Calculations on an arsenic dopant on a sulfur site (5-fold site) in monoclinic Ba<sub>2</sub>SiO<sub>2</sub>S<sub>2</sub> (#11) (on 1 of 8 sublattice sites) with MS2 (remark: doubtful: it includes the strain energy of another functional's geometry) yield a substitutional energy of 3.12 eV.